1. AgCuAlGaSe₄ in Pm, No. 6: TASK conduction-band effective mass 0.16 mₑ
2. Ir₂Ni in I4/mmm, No. 139, (001) surface, 16.2 Å film: PET-OMat-S (machine-learned potential) surface energy 2.88 J/m^2
3. ZrTiS2Se2, sheet: r2SCAN (remark: doubtful) IP 5.58 eV
4. RhCo₃Sb₁₂ in R-3, No. 148, As_Sb (next to 1 Co, 1 Rh and 2 Sb), 1 in 24: MACE-MPA-0 (machine-learned potential) energy of substitution 0.15 eV